First-principles data

formula, symmetry, method, spin-splitting energy ΔE (VB) [meV], k-linear spin-splitting coefficient of the valence band [eV Å], conduction-electron spin splitting [meV], spin-splitting strength α in the conduction band [eV Å]
Be3(PO4)2, C2/c, r2SCAN + SOC, 0.00, 0.00, 0.00, 0.00